Formula & Space group & System & Method & Remark & Distance from the Ag atom to its nearest neighbour, Se (charge +1) [Å] & Displacement of the Ag atom from the lattice site (charge +1) [Å] \\
\hline
MgZn3Se4 & P-43m & Ag on Mg's site, an ordered alloy & r2SCAN & this charge state isn't settled & 2.56 & 0.12 \\